Simulation summary

| formula | symmetry | theory | remark | highest optical phonon frequency at Γ [cm^-1] |
|---|---|---|---|---|
| CsBiS<sub>2</sub> | R3m | vdW-DF2 | without LO-TO splitting | 232 |